| Compound | Symmetry | System | Theory | Remark | Formation enthalpy [eV] |
|---|---|---|---|---|---|
| In2GaAlO6 | No. 1 | neutral missing O atom (VO) (next to 2 Al and 1 In), 30-atom cell, from the pure elements | GGA-PBEsol | - | 3.58 |
| CdHgZn5Te7 | No. 160 | neutral Hg antisite on the Zn site (HgZn) (site 1 of 5), 42-atom cell, from the pure elements | r²SCAN | - | 0.74 |
| Nb8Al | Fmmm | neutral Al vacancy, 36-atom cell, Al-rich | GGA-PBEsol | - | 3.54 |
| MgGaSnN3 | Cc | neutral Sn vacancy, 36-atom cell, from the pure elements | r²SCAN | - | 7.47 |
| HfZr3Se8 | No. 166 | neutral interstitial Zr (Zr(i)), 24-atom cell, from the pure elements | rev-vdW-DF2 | doubtful: it includes the strain energy of another functional's geometry | -1.66 |
| ZrPd5Ag2 | I4/mmm | neutral H interstitial, 32-atom cell, from the pure elements | r²SCAN | - | 0.13 |
| Sc5Co2Ag | No. 69 | neutral missing Ag atom (VAg), 32-atom cell, from the pure elements | vdW-DF | doubtful: it includes the strain energy of another functional's geometry | 1.40 |
| Au7GaSn2Sb2 | No. 139 | neutral Sn antisite on the Au site (SnAu) (6-fold site), 24-atom cell, from the pure elements | r²SCAN | doubtful | 0.55 |
| TaPt12Al3 | P4/mmm | neutral Al vacancy (site 2 of 2), 32-atom cell, from the pure elements | r²SCAN | - | 3.44 |
| Pt8PdCu2 | No. 2 | neutral B at an interstitial site (B(i)), 33-atom cell, from the pure elements | GGA-PBEsol | - | -0.27 |
| Mg2Rh5NiB2 | No. 127 | neutral missing Mg atom (VMg), 40-atom cell, from the pure elements | r²SCAN | - | 3.20 |
| BaIr2PdGa4 | No. 166 | neutral missing Ga atom (VGa) (10-fold site), 32-atom cell, from the pure elements | SG4 | doubtful: it includes the strain energy of another functional's geometry | 1.77 |
| Mg6RhPt | No. 12 | neutral missing Rh atom (VRh), 32-atom cell, from the pure elements | GGA-PBEsol | - | 1.17 |
| Au2Al | No. 141 | neutral H at an interstitial site (H(i)), 30-atom cell, Au-rich | r²SCAN | - | 0.93 |
| CdZn3STe3 | Pm | neutral Cd vacancy (next to 1 S and 3 Te), 32-atom cell, from the pure elements | PET-OMAD-S+D3(BJ) (machine-learned potential) | - | 1.98 |
| In6NPAs4 | No. 6 | neutral missing In atom (VIn) (site 5 of 6), 24-atom cell, from the pure elements | GGA-PBEsol | - | 2.33 |